Computed values

Crystal, System, Method, Remark, Result
Al at the Σ5 (001) twist grain boundary in fcc Rh, "most stable site, one solute atom per 0.72 nm²", r2SCAN, -, d_min(Al-Rh) at the Al solute 2.43 Å; Bader charge on the Al solute atom 2.06 e; V_Vor(Al solute) 14.3 Å³
Al at the coincidence interface of Rh(111) with Al-terminated α-Al2O3(0001), "most stable site, one solute atom per 0.75 nm², matched at 3:1 surface cells, rotated by 30°, Al2O3 strained by -2.2% and -2.2%", r2SCAN, "an idealized interface, with no sites tried inside the Al2O3; the host has moments that may be an artifact", d_min(Al-Rh) at the Al solute 2.62 Å; V_Vor(Al solute) 13.3 Å³